DFT results

[r2SCAN] MgCN2 in P63/mmc: static permittivity = 8.0
[PBEsol] RbLiCdTe2 in I-4m2: static permittivity = 11.7
[PBEsol] RbYLuF7 in No. 38: static permittivity = 9.4
[r2SCAN] Li3Ag2AuF6 in No. 12: static permittivity = 7.8
[r2SCAN] SrCa4CdSe6 in No. 12: static permittivity = 15.6
[PBEsol] CsBaCO3F in No. 187: static permittivity = 9.3
[PBEsol] CdZn4S3Se2 in No. 160 (remark: doubtful): static permittivity = 10.0
[r2SCAN] Na2PbGeBr6 in R3, at 3 GPa: static permittivity = 25.5
[PBEsol] LiNbO3-type ZnTiO3 in No. 161, +3% biaxial strain in the (0001) plane: static permittivity = 51.1; vs experimental value: unstrained ZnTiO3 (R-3): static permittivity = 20 (at 1 MHz)
[r2SCAN] YLuPAsO8 in No. 119: static permittivity = 9.3
[PBEsol] BaSrAsBr in No. 160 (remark: doubtful): static permittivity = 14.1
[r2SCAN+D3(BJ)] Fr2Ga2Sb2O in No. 12 (remark: doubtful): static permittivity = 13.0